Computed values

Ru [P63/mmc], O trapped at a vacancy, O next to 3 Ru; r²SCAN; Bader charge of O: -0.87 e; Bader volume of O: 9.0 Å³
the gas-phase dissociative electron attachment e⁻ + SO2F2 → SOF2⁻ + O; CCSD(T)//ωB97X-D3(BJ) (remark: not checked against measurements); thermochemical threshold energy at 0 K: 3.12 eV